DFT results

Formula	System	Functional	Remark	Result
H–Sr pair (neutral atoms, isolated)	pair energy minus the sum of the isolated-atom energies, lowest state found	scalar-relativistic MP2	not checked against measurements; less sure, as one determinant describes the pair poorly	V(r = 0.8 Å) 27.21 eV
Be–Lu pair (neutral atoms, isolated)	pair energy minus the sum of the isolated-atom energies, lowest state found	scalar-relativistic Hartree-Fock	not checked against measurements	V(r = 0.45 Å) 627.5 eV; V(r = 0.5 Å) 458.1 eV; V(r = 0.6 Å) 260.5 eV; V(r = 0.7 Å) 158.7 eV; V(r = 0.8 Å) 100.1 eV; V(r = 0.9 Å) 64.08 eV
H–Au pair (neutral atoms, isolated)	pair energy minus the sum of the isolated-atom energies, lowest state found	scalar-relativistic PBE0	not checked against measurements	V(r = 0.7 Å) 39.15 eV; V(r = 0.8 Å) 21.15 eV; V(r = 0.9 Å) 10.76 eV; V(r = 1 Å) 4.631 eV; V(r = 1.1 Å) 1.006 eV; V(r = 1.2 Å) -1.096 eV
Mn–Ba pair (neutral atoms, isolated)	pair energy minus the sum of the isolated-atom energies, lowest state found	scalar-relativistic MP2	not checked against measurements; less sure, as one determinant describes the pair poorly	V(r = 2.2 Å) 3.121 eV
K–Zn pair (neutral atoms, isolated)	pair energy minus the sum of the isolated-atom energies, lowest state found	scalar-relativistic Hartree-Fock	not checked against measurements	V(r = 1.1 Å) 60.62 eV; V(r = 1.2 Å) 41.93 eV; V(r = 1.3 Å) 29.42 eV; V(r = 1.4 Å) 21.05 eV; V(r = 1.5 Å) 15.42 eV; V(r = 1.6 Å) 11.57 eV
Ca–In pair (neutral atoms, isolated)	pair energy minus the sum of the isolated-atom energies, lowest state found	scalar-relativistic r²SCAN	not checked against measurements	V(r = 1.2 Å) 70.45 eV; V(r = 1.3 Å) 48.79 eV; V(r = 1.4 Å) 33.88 eV; V(r = 1.5 Å) 23.63 eV; V(r = 1.6 Å) 16.53 eV; V(r = 1.8 Å) 8.101 eV
Mn–W pair (neutral atoms, isolated)	pair energy minus the sum of the isolated-atom energies, lowest state found	scalar-relativistic LDA	not checked against measurements	V(r = 0.7 Å) 667.1 eV; V(r = 0.8 Å) 367.5 eV; V(r = 0.9 Å) 206.8 eV
Ar–Re pair (neutral atoms, isolated)	pair energy minus the sum of the isolated-atom energies, lowest state found	scalar-relativistic ωB97M-V	not checked against measurements	V(r = 0.7 Å) 598.0 eV; V(r = 0.8 Å) 363.6 eV; V(r = 0.9 Å) 225.2 eV
Si–Cu pair (neutral atoms, isolated)	pair energy minus the sum of the isolated-atom energies, lowest state found	scalar-relativistic Hartree-Fock	not checked against measurements	V(r = 0.2 Å) 7745.1 eV; V(r = 0.25 Å) 4891.0 eV; V(r = 0.3 Å) 3192.7 eV; V(r = 0.35 Å) 2165.1 eV; V(r = 0.4 Å) 1506.4 eV; V(r = 0.45 Å) 1076.1 eV
Li–O pair (neutral atoms, isolated)	pair energy minus the sum of the isolated-atom energies, lowest state found	scalar-relativistic ωB97M-V	not checked against measurements	V(r = 0.05 Å) 5099.2 eV; V(r = 0.07 Å) 3284.5 eV; V(r = 0.1 Å) 1996.7 eV; V(r = 0.125 Å) 1427.9 eV; V(r = 0.15 Å) 1063.3 eV; V(r = 0.2 Å) 631.8 eV
Na–As pair (neutral atoms, isolated)	pair energy minus the sum of the isolated-atom energies, lowest state found	scalar-relativistic PBE0	not checked against measurements	V(r = 1.1 Å) 38.19 eV; V(r = 1.2 Å) 25.80 eV; V(r = 1.3 Å) 17.95 eV; V(r = 1.4 Å) 12.78 eV; V(r = 1.5 Å) 9.242 eV; V(r = 1.6 Å) 6.773 eV
Xe–Cs pair (neutral atoms, isolated)	pair energy minus the sum of the isolated-atom energies, lowest state found	scalar-relativistic PBE0	not checked against measurements	V(r = 3.75 Å) 0.097 eV; V(r = 4 Å) 0.050 eV
Ti–Re pair (neutral atoms, isolated)	pair energy minus the sum of the isolated-atom energies, lowest state found	scalar-relativistic CCSD(T)	not checked against measurements	V(r = 0.4 Å) 4218.5 eV; V(r = 0.45 Å) 2945.6 eV; V(r = 0.5 Å) 2110.3 eV; V(r = 0.6 Å) 1153.3 eV; V(r = 0.7 Å) 652.5 eV; V(r = 0.8 Å) 371.1 eV
Pd–Ir pair (neutral atoms, isolated)	pair energy minus the sum of the isolated-atom energies, lowest state found	scalar-relativistic LDA	not checked against measurements	V(r = 0.4 Å) 7912.3 eV; V(r = 0.45 Å) 5477.1 eV; V(r = 0.5 Å) 3890.7 eV; V(r = 0.6 Å) 2115.8 eV; V(r = 0.7 Å) 1210.3 eV; V(r = 0.8 Å) 701.8 eV
Li–W pair (neutral atoms, isolated)	pair energy minus the sum of the isolated-atom energies, lowest state found	scalar-relativistic Hartree-Fock	not checked against measurements	V(r = 0.4 Å) 700.2 eV; V(r = 0.45 Å) 503.8 eV; V(r = 0.5 Å) 369.4 eV; V(r = 0.6 Å) 209.9 eV
isolated neutral Ga–Ga atom pair	pair energy minus the sum of the isolated-atom energies, lowest state found	scalar-relativistic Hartree-Fock	not checked against measurements	V(r = 2 Å) 0.950 eV; V(r = 2.2 Å) 0.045 eV